First-principles data

PbBrF (P4/nmm)
functional: r2SCAN+rVV10
cohesive energy E_coh: 3.71 eV per atom